[LAK on r2SCAN geometries] a-In–Ga–Zn–O with cation ratio In:Ga:Zn = 1:1:4, O atom (bonded to 2 Ga and 1 Zn; 2.69 Å from the defect) at an O vacancy (charge 0; the missing O was bonded to 2 Ga and 2 Zn; nearest metals Ga at 1.5 Å, Ga at 1.6 Å, Zn at 2.5 Å, Zn at 2.8 Å and Zn at 3.3 Å) (remark: such values missed their lab check; a learned potential made the glass; includes a lasting rearrangement of the glass): ¹⁷O quadrupolar coupling constant C_Q = 5.38 MHz
[r2SCAN on HSE06 geometries] hafnon (HfSiO4), Cu on the Hf site, charge 0, spin 3/2, about Cs symmetry, nucleus: O with 1 Si at 1.62 Å, 1 Cu at 2.18 Å and 1 Hf at 2.21 Å, 2.18 Å from the atom with the most spin, mean of 2 alike (remark: a lower, rearranged state exists; the ground state is unsure; in a test radical the isotropic part was over 25% off the all-electron value): isotropic ¹⁷O HFCC = -18.0 MHz, ¹⁷O anisotropic hfi parameter (A∥ − a)/2 = -4.07 MHz
[RPBE//rev-vdW-DF2] adsorbed SiCl2 on Rh(100) (remark: the same calculation in rev-vdW-DF2 missed its lab check; some starts fell apart, so it may be short-lived): ΔE_ads (negative for stable adsorption) = -2.64 eV, formation energy relative to HCl(g), SiH4(g) and H2(g) = -2.72 eV
[DD-PBE0 on HSE06 geometries] monoclinic HfO2 in P21/c, monoclinic, Tc on the Hf site, charge -2, spin 1/2, about C1 symmetry, nucleus: O with 3 Hf at 2.08 to 2.23 Å and 1 Tc at 2.27 Å, 2.27 Å from the atom with the most spin: isotropic ¹⁷O HFCC = -8.69 MHz, ¹⁷O anisotropic hfi parameter (A∥ − a)/2 = -2.54 MHz, quadrupolar coupling constant χ of oxygen-17 = -1.40 MHz, Voronoi spin population of the atom = 0.012 electrons
[HISS + one-dimensional multiphonon theory with HSE06 coupling] HfZrO4 in Pc, monoclinic, O self-interstitial, total spin moment of 0 μB in the 0 charge state and 1 μB in the -1 charge state (remark: a lower electronic state was found; one charge is never the lowest (negative U); from an extrapolated curve; such values missed their lab check badly, and real capture can be far faster): σ_n (direct multiphonon, 300 K, q = 0) = 3.5e-18 cm²
[HSE06 on r2SCAN geometries] amorphous In-Ga mixed oxide with a molar In-to-Ga ratio of 1:1, In atom (bonded to 5 O; 3.45 Å from the defect) at an O vacancy (charge 0; the missing O was bonded to 3 Ga; nearest metals Ga at 1.4 Å, Ga at 1.9 Å, Ga at 2.3 Å, In at 3.4 Å and Ga at 3.7 Å) (remark: such values missed their lab check, which had only other elements; a learned potential made the glass): ¹¹⁵In NQCC (C_Q) = -155 MHz
[HISS] an O vacancy with added N near the interface of amorphous Al2O3 on SnO(001), 1.1 Å into the amorphous Al2O3 from interface 1 (remark: one site in one model; not checked against measurements): ΔE(passivation) with N2 molecules as the source or sink of atoms, for ε_F at midgap in SnO (negative values exothermic) = -1.57 eV, passivation reaction energy (negative if exothermic) from NH3, releasing 3/2 H2, Fermi level at mid-gap of SnO = -0.34 eV
[PBEsol on HSE06 geometries] α-quartz SiO2 in P3221, trigonal, complex formed by Al on the Si site and S on the O site, charge +2, spin 1/2, about C1 symmetry, nucleus: S with 1 O at 1.58 Å and 1 Si at 2.35 Å, part of the defect and with the most spin (remark: the isotropic part lacks core polarization): ³³S Fermi contact hyperfine coupling = 22.1 MHz, anisotropic ³³S hyperfine parameter b (A∥ = a + 2b) = 73.4 MHz
[HSE06 on r2SCAN geometries] amorphous In-Zn mixed oxide with a molar In-to-Zn ratio of 1:3, Zn atom (neighbours O at 1.81, 1.90 and 1.92 Å; nearest metal Zn at 2.76 Å; 2.36 Å from the defect) at an O vacancy (charge +2; the missing O was bonded to 1 In and 3 Zn; nearest metals Zn at 2.4 Å, In at 2.4 Å, Zn at 2.5 Å, Zn at 2.7 Å and Zn at 2.9 Å) (remark: such values missed their lab check; a learned potential made the glass): C_Q(⁶⁷Zn) = 58.6 MHz, EFG tensor asymmetry = 0.51
[ωB97X-D3(BJ)] entrance-channel complex of the gas-phase AlCl3 + CH3CH2OH → Al(CH3CH2O)Cl2 + HCl protolysis, spin-zero state: Al-Cl internuclear distance for the bond broken in going from reactants to products = 2.11 Å, Mayer bond index of the Al-Cl bond that the reaction cleaves = 1.13, H-O internuclear distance for the bond broken in going from reactants to products = 0.97 Å, Mayer bond index of the H-O bond that the reaction cleaves = 0.92, r(Al–O) for the bond made in the reaction = 1.91 Å, Mayer bond order (MBO) of the Al–O bond created during the reaction = 0.59
[HSE06] WO3 in P21/c, interstitial Pt (remark: a lower state may be missing; a charge may not be stable; the carriers may be the host's own; this method missed its lab check on levels): ZPL (e⁻ capture at q = +5) = 2.71 eV, d_FC (electron capture, initial charge state +5) = 0.98 eV, average phonon energy ⟨ħω⟩ for electron trapping at a defect of charge +5 = 47 meV, classical ΔE_b for nonradiative electron capture at charge +5 = 0.77 eV, PL peak position for radiative electron capture by the +5 charge state = 1.73 eV, photoluminescence linewidth at 300 K for recombination of a conduction-band electron with the defect in charge state +5 = 0.59 eV
[PBEsol] β-Si3N4(0001) with NH2 and NH coverages of 6.0 and 6.0 nm⁻², band of the bend of CH bonded to two C and Hf (mixed with the C-C stretch of CH bonded to two C and Hf; the 2nd highest in wavenumber of 5 such; 3 modes per cell) at the reacting site after the step N-H* + Hf(MeCp)2Me(OMe) → N-Hf(MeCp)2(OMe)* + CH4, lateral cell size 1.5 nm² (remark: such values missed their lab check in r2SCAN+rVV10; the product may have lower forms): ω_harm (intensity-weighted mean) = 1217 cm^-1
[r²SCAN] orthorhombic Si2N2O in Cmc21, orthorhombic, complex formed by Al on the Si site and F on the O site, charge 0, C1 symmetry, atom: the defect's F, with 1 Si and 1 Al as neighbours: bond angle θ(Si-F-Al) = 149 degrees
[harmonic transition-state theory on RPBE//rev-vdW-DF2] dissociation of adsorbed SiH2Br2 to adsorbed SiHBr2 and H on Sc/Si-terminated ScSi(010) (unit cell with c < a < b) (remark: an adsorbate has partly split; it probably has a faster way to split; further bonds break past the saddle): lg(k_fwd/s⁻¹) at 200 °C = 6.9, lg(k_fwd/s⁻¹) at 300 °C = 7.9, lg(k_fwd/s⁻¹) at 400 °C = 8.7, common logarithm of the rate constant of the back reaction in s⁻¹ per site, at 300 °C and unit coverages = 11.8
[PBEsol] bare Cu(111), band of the antisymmetric Ru-C stretch of CH bonded to two C and Ru (2 modes per cell) at the reacting site after the step RuCp2 → Ru(C5H5)* + C5H5*, 0.9 nm² cell (remark: such values missed their lab check in r2SCAN+rVV10; the product may have lower forms): ω_harm (intensity-weighted mean) = 397 cm^-1
[PBEsol on r2SCAN geometries] hexagonal NbN in P-6m2, hexagonal, Ti_{i} diffusion (remark: not checked against measurements; a lower path may be missing): diffusion barrier along [001] = 1.43 eV, upper bound on the migration barrier for three-dimensional diffusion = 1.78 eV, solution energy at the highest saddle point, relative to bulk Ti = 10.94 eV